First-principles data

At the DFT-r2SCAN level, Hf2IrAl3 (P63/mmc) (remark: metallic, and in good metals electrons carry most of the heat) shows a bulk-to-shear modulus ratio of 1.56, a v_l of 5.35 km/s, a shear sound velocity of 3.15 km/s, an average sound velocity of 3.49 km/s, a Debye temperature θ_D of 407 K and a minimum lattice thermal conductivity of 1.0 W/m·K.